First-principles data

At the HSE level, radium telluride (RaTe3) [P42/ncm] shows a calculated least direct gap of 1.33 eV and a calculated band gap with spin-orbit coupling of 1.11 eV.